When Pt on Si's site next to interstitial F in diamond cubic Si (space group Fd-3m) (net spin 0 μB at charge +1 and 1 μB at charge 0, in a metastable form at charge +1) is calculated with HISS (remark: such values missed their lab check), the vertical emission energy for radiative capture of an electron by the defect in charge state +1 is 0.58 eV, the vertical optical transition energy for electron ionization at q = 0 is 0.84 eV, the vertical luminescence energy for valence-band hole capture, initial defect charge 0 is 0.58 eV and the vertical optical ionization energy, hole to the valence band, initial charge state +1 is 0.84 eV.
When the vacancy-Ga pair (V_{In}–Ga_{In}) in bixbyite In2O3 (space group Ia-3) (6-fold O-coordinated In site (mean distance 2.19 Å) and 6-fold O-coordinated In site (mean distance 2.19 Å), total magnetic moment 3 μB for q = +2 and 2 μB for q = +1) is calculated with hybrid DFT (HSE06) (remark: the same atoms are lower as another defect; such energies were too low in their lab check), the vertical emission energy for radiative capture of an electron by the defect in charge state +2 is 0.96 eV.